DFT results

With r²SCAN, we obtain for Ni_i in TaN [No. 189] a Bader charge on Ni of -0.49 e, a μ(Ni) of 0 μ_B, a defect relaxation volume of 13.1 Å³, a d_min(Ni-N) of 1.90 angstrom and a d_min(Ni-Ta) of 2.14 angstrom.

Calculations on vacancy-mediated Ni diffusion in TiSi [No. 62] (on the Ti site, paired with a V_Ti, axes b < c < a) with r²SCAN yield a QTAIM charge of Ni in the ground-state configuration of -0.10 e, a magnetic moment of Ni in the lowest-energy state of 0 μ_B, a ΔV_rel (ground state) of -6.5 Å³, a shortest Ni–Si interatomic distance in the most stable configuration of 2.44 angstrom and a shortest Ni–Ti interatomic distance in the most stable configuration of 3.16 angstrom.